Within r²SCAN, from the Fermi surface, Lu2Co3Ga9 in Cmcm is found to have a mean plasma frequency of 3.02 eV.